Simulation summary

1. C$_{18}$H$_{16}$O$_{6}$ [P$\bar{1}$, No. 2]: r2SCAN+rVV10 formation energy -0.27 eV/atom
2. Co$_{2}$PdPt$_{2}$ [C2/m, No. 12]: r2SCAN meta-GGA formation energy -0.07 eV/atom
3. Sc$_{2}$IrZn [P4/mmm, No. 123]: r2SCAN meta-GGA formation energy -0.78 eV/atom
4. Mg$_{3}$AgAu$_{12}$ [P4/mmm, No. 123]: r2SCAN meta-GGA formation energy -0.31 eV/atom
5. Sr$_{2}$GeTe$_{4}$ [Ama2, No. 40]: r2SCAN+rVV10 formation energy -1.15 eV/atom
6. Pd6As2Se [C2/m]: r2SCAN meta-GGA formation energy -0.29 eV/atom
7. Na$_{3}$Sr$_{2}$PaTe$_{6}$ [C2/m, No. 12]: r2SCAN+rVV10 formation energy -1.43 eV/atom
8. Ba$_{2}$Bi$_{2}$O$_{2}$S$_{3}$ [C2/m, No. 12]: r2SCAN+rVV10 formation energy -1.76 eV/atom
9. GeW$_{6}$O$_{18}$ [Amm2, No. 38]: r2SCAN+U formation energy -2.09 eV/atom
10. LaPt$_{2}$Ga$_{2}$ [I4/mmm, No. 139]: r2SCAN meta-GGA formation energy -0.99 eV/atom
11. Mg$_{6}$Pd$_{5}$Bi [Immm, No. 71]: r2SCAN meta-GGA formation energy -0.58 eV/atom
12. CaYAlO$_{4}$ [I4mm, No. 107]: r2SCAN meta-GGA formation energy -3.50 eV/atom
13. SrAuSb [P$\bar{6}$m2, No. 187]: r2SCAN+rVV10 formation energy -0.96 eV/atom
14. BaLuCo$_{4}$O$_{7}$ [Pna2$_{1}$, No. 33]: r2SCAN+U formation energy -2.05 eV/atom
15. Mg$_{2}$CuAl [P4mm, No. 99]: r2SCAN meta-GGA formation energy -0.05 eV/atom
16. Pt$_{3}$Bi$_{4}$ [C2/m, No. 12]: r2SCAN meta-GGA formation energy -0.26 eV/atom
17. Ti$_{6}$WRu$_{5}$ [Immm, No. 71]: r2SCAN meta-GGA formation energy -0.67 eV/atom
18. Pd$_{2}$GeSb [Pmc2$_{1}$, No. 26]: r2SCAN meta-GGA formation energy -0.36 eV/atom
19. Ti2CoIr [Fm-3m]: r2SCAN meta-GGA formation energy -0.73 eV/atom
20. CuFeAlSe$_{4}$ [P4$_{1}$22, No. 91]: r2SCAN meta-GGA formation energy -0.53 eV/atom
21. CaCo$_{2}$RhSi$_{2}$ [Imma, No. 74]: r2SCAN meta-GGA formation energy -0.61 eV/atom
22. KCu2VBr8 [P-1]: r2SCAN+rVV10 formation energy -0.87 eV/atom
23. FrScS2 [R-3m]: r2SCAN+rVV10 formation energy -1.95 eV/atom
24. YNiBi2 [P4/nmm]: r2SCAN meta-GGA formation energy -0.50 eV/atom
25. La8Ru3Rh [Cm]: r2SCAN meta-GGA formation energy -0.31 eV/atom
26. LaSc$_{3}$Cu$_{8}$ [P3m1, No. 156]: r2SCAN meta-GGA formation energy -0.18 eV/atom
27. Nb$_{4}$InC$_{2}$Se [P$\bar{6}$m2, No. 187]: r2SCAN meta-GGA formation energy -0.64 eV/atom
28. BaCu$_{2}$CrS$_{4}$ [I222, No. 23]: r2SCAN meta-GGA formation energy -0.97 eV/atom
29. V$_{12}$Sn$_{3}$Bi [Pmmm, No. 47]: r2SCAN meta-GGA formation energy -0.06 eV/atom
30. KFeZrS$_{3}$ [Cmcm, No. 63]: r2SCAN meta-GGA formation energy -1.44 eV/atom
31. CsEuAg$_{2}$Te$_{4}$ [P4mm, No. 99]: r2SCAN+rVV10 formation energy -0.85 eV/atom
32. Y2Pt4CuP3 [P-4m2]: r2SCAN meta-GGA formation energy -0.97 eV/atom